crystal  functional  remark  E_a for hopping along the fast-diffusion direction [eV]  activation energy for adatom exchange with a surface atom [eV]
single Co adatom on the Cu(100) surface whose outermost layer is one-quarter Pb  GGA-PBEsol  not checked against measurements; the adatom is metastable, as it's lower once it enters or rearranges the surface; the added element's arrangement is assumed  0.588  0.266